DFT results

According to r2SCAN, the (21-1) YLuO3 surface (C2) (terminated by 3 O, with 3 O and 3 O beneath and, on the other side, terminated by 3 O, with 6 O beneath) has an average surface energy of 1.11 J m-2, an energy of occupied surface states above the valence band maximum of 0.48 eV, a depth of empty surface states below the conduction band minimum of 0.50 eV and a half the trace of the mean surface stress tensor (tensile positive) of 1.0 N/m.